{"formula": "monoclinic HfO2", "case": "defect pair of S substituting for O and Ti substituting for Hf, charge -2, spin 1, on the O site with 3 Hf at a mean 2.08 Å, about C1 symmetry, nucleus: O with 3 Hf at 2.10 to 2.19 Å and 1 Ti at 2.28 Å, 2.28 Å from the atom with the most spin", "xc": "DD-PBE0 on HSE06 geometries", "remark": "the sign means little, as η is near 1", "¹⁷O quadrupolar coupling constant C_Q [MHz]": -0.60}